LAK ΔSCF on r2SCAN geometries run on reduced-density amorphous InGaZnO4 (ρ = 4.75 g cm⁻³), O atom (of a hydroxyl; neighbours Ga at 1.93 Å (which has 4 O), Zn at 2.18 Å (4 O); H at 0.975 Å; 0.98 Å from the defect) at interstitial H (charge +1; as a hydroxyl; nearest metals Ga at 2.4 Å, Zn at 2.5 Å, Zn at 2.7 Å, Zn at 2.7 Å and Zn at 3.2 Å) (remark: a learned potential made the glass; without the cell's charged background, about 0.2 eV higher per unit of positive charge) finished: core-level O 1s binding-energy shift (relative to its element's mean in the defect-free film) = 1.82 eV